crystal, system, method, remark, "C 1s binding energy (referenced to the vacuum level of the adsorbate-free surface, calibrated to one measured line) [eV]"
bare monoclinic HfO2(-111), "C atom (in C3H5O2; bonded to 3 H and C) of reacted EtCOOH (split into C3H5O2 (on Hf) and H (on O)), coverage 0.76 per nm²", r2SCAN ΔSCF on r2SCAN+rVV10 geometries, "its lab check passed, but had no case like this; other products may be lower", 290.18
"hydroxylated α-cristobalite SiO2(101) (single silanols, 4.9 OH/nm²)", "C atom (bonded to 3 C and Sr; one of 10 alike) of intact adsorbed Sr(C5Me5)2, coverage 0.61 per nm²", PBEsol ΔSCF on r2SCAN+rVV10 geometries, "its lab check passed, but had no case like this; at best metastable, as a reacted form is lower", 288.26